Simulation summary

Task: estimate the HSE06 on r2SCAN geometries result for interstitial H (charge 0; as H on metal; nearest metals Zn at 1.7 Å, Zn at 1.9 Å, Ga at 3.1 Å, Zn at 3.4 Å and Ga at 3.6 Å) in amorphous Ga-Zn oxide (Ga:Zn = 1:1) (remark: not checked against measurements; a learned potential made the glass; the structure isn't a minimum in HSE06; this form is never the stable one in HSE06).
Answer: standard deviation of the whole ESR pattern from In, Ga and H hyperfine splittings 14.6 mT, standard deviation of the whole ESR pattern from In, Ga and H hyperfine splittings (without the nucleus that adds most) 2.0 mT and participation ratio of the spin (as a share of a cell of about 160 atoms) 0.037

Task: estimate the LAK on r2SCAN geometries result for an O vacancy (charge +1; the missing O was bonded to 1 In, 1 Ga and 2 Zn; nearest metals Zn at 1.6 Å, Ga at 1.9 Å, Zn at 2.3 Å, In at 3.0 Å and Ga at 3.2 Å) in amorphous InGaZnO$_{4}$ (a-InGaZnO$_{4}$) (remark: not checked against measurements; a learned potential made the glass; the structure isn't a minimum in HSE06; this form is never the stable one in HSE06).
Answer: standard deviation of the whole ESR pattern from In, Ga and H hyperfine splittings 47.0 mT, standard deviation of the whole ESR pattern from In, Ga and H hyperfine splittings (without the nucleus that adds most) 8.6 mT and participation ratio of the spin (as a share of a cell of about 170 atoms) 0.048

Q: What does LAK on r2SCAN geometries give for an O vacancy (charge +1; the missing O was bonded to 1 In, 1 Ga and 2 Zn; nearest metals Ga at 1.8 Å, In at 2.0 Å, Zn at 2.1 Å, Zn at 2.1 Å and Zn at 3.5 Å) in amorphous In-Ga-Zn oxide (In:Ga:Zn = 1:3:6) (remark: not checked against measurements; a learned potential made the glass; this form is never the stable one in HSE06)?
A: The standard deviation of the whole ESR pattern from In, Ga and H hyperfine splittings is 78.8 mT, the standard deviation of the whole ESR pattern from In, Ga and H hyperfine splittings (without the nucleus that adds most) is 22.0 mT and the participation ratio of the spin (as a share of a cell of about 150 atoms) is 0.046.

Q: What does LAK on r2SCAN geometries give for an O vacancy (charge +1; the missing O was bonded to 4 In; nearest metals In at 1.9 Å, In at 2.1 Å, In at 2.3 Å, In at 2.8 Å and Zn at 3.8 Å) in non-crystalline In–Ga–Zn oxide with [In]:[Ga]:[Zn] = 3:1:1 (remark: not checked against measurements; a learned potential made the glass; the structure isn't a minimum in HSE06; this form is never the stable one in HSE06)?
A: The standard deviation of the whole ESR pattern from In, Ga and H hyperfine splittings is 227.9 mT, the standard deviation of the whole ESR pattern from In, Ga and H hyperfine splittings (without the nucleus that adds most) is 86.6 mT and the participation ratio of the spin (as a share of a cell of about 170 atoms) is 0.058.